First-principles data

Compound, System, Method, Remark, (+4/+2) charge transition level above the VBM of amorphous InGaZnO4 [eV]
model 2 of an O vacancy with added 2 H near the a-SiO2/a-InGaZnO4 interface, "0.5 Å deep in a-InGaZnO4, measured from interface 2", r²SCAN, one site in one model; one charge is only metastable; the glass itself may hold the carrier; the passivant doesn't stay bonded at the defect; a nearby site is lower; a lower state of another sort isn't counted; includes a wider rearrangement of the stack; an unsure charge correction; the same calculation in HSE06 missed its lab check, 1.52